Simulation summary

crystal & symmetry & case & functional & density of states within about 0.4 eV of the Fermi level [states/eV per atom] \\
\hline
intermetallic SrAl4 & I4/mmm, #139 & neutral nitrogen in an interstitial position (N_i), 25-site supercell & GGA-PBEsol & 0.266 \\
Si4CGe3 & Amm2, #38 & substitutional phosphorus on the germanium site (P_Ge) (site 2 of 2), 1 out of 12 & AM05 & 0.130 \\